DFT results

formula  space group  method  energy relative to the R3c structure [meV/atom]
ScBiO3  No. 99  DFT (PBE)  82.47
TaLiO3  No. 127  DFT (PBEsol)  91.38
paraelectric NbLiO3  No. 167  DFT (PBE)  29.56